Computed values

Compound & Symmetry & measured & Method & Theoretical smallest direct gap [eV] \\
\hline
rock-salt lithium chloride & Fm-3m, #225 & band gap 9.4 eV (NaCl structure) & r2SCAN & 7.26 \\
lanthanum nitride & Pnma, #62 & - & r2SCAN & 0.25 \\
Rb$_{2}$CdSiO$_{4}$ & I-4, #82 & - & HSE06 & 4.63 \\
LuInO3 & R-3 & - & HSE06 & 4.55 \\